DFT results

orthorhombic EuRuB₄ in Pbam, no. 55 by r2SCAN => site moments (Eu) 6.38 μB, site moments (Ru) -0.20 μB
cubic NbFe₄Rh in F4̄3m, no. 216 by r2SCAN => site moments (Nb) -0.72 μB, site moments (Fe) 2.64 μB, site moments (Rh) 0.78 μB
monoclinic AgAu₂F₈ in C2, no. 5 by r2SCAN => site moments (Ag) 0.50 μB
La2Y6Sc in P-6m2 by r2SCAN => site moments (La) 0.20 μB, site moments (Sc) -0.42 μB
orthorhombic BiNiSe in Pmn2₁, no. 31 by r2SCAN => site moments (Ni) 0.36 μB, site moments (Se) 0.05 μB
monoclinic Rh₂Pt₈Sb in C2/m, no. 12 by r2SCAN => site moments (Rh) 0.88 μB
rhombohedral Ca₂Mg₃Rh in R3̄m, no. 166 by r2SCAN => site moments (Ca) 0.08 μB, site moments (Rh) 0.56 μB
rhombohedral K₄YU₃S₈ in R3̄m, no. 166 by r²SCAN+rVV10 => site moments (Y) 0.04 μB, site moments (U) 2.54 μB
NiPt4Cu in P4/mmm by r2SCAN => site moments (Ni) 1.09 μB, site moments (Cu) 0.03 μB
tetragonal YZr₂Rh in P4mm, no. 99 by r2SCAN => site moments (Y) 0.17 μB
tetragonal Ni₂Rh₉Cu in P4/mmm, no. 123 by r2SCAN => site moments (Ni) 1.07 μB, site moments (Cu) 0.16 μB
antiperovskite Fe₃AgN by r2SCAN => site moments (Fe) 2.58 μB, site moments (N) 0.03 μB
monoclinic Ba₂CePaP₄ in P2/m, no. 10 by r²SCAN+rVV10 => site moments (Ce) 0.82 μB
rhombohedral SrPuCl₆ in R3̄, no. 148 by r²SCAN+U => site moments (Pu) 3.87 μB
Rb3UPu3S8 in R-3m by r²SCAN+rVV10 => site moments (U) 1.94 μB, site moments (Pu) 4.74 μB
tetragonal Fe₅As₄ in I4/m, no. 87 by r2SCAN => site moments (As) -0.06 μB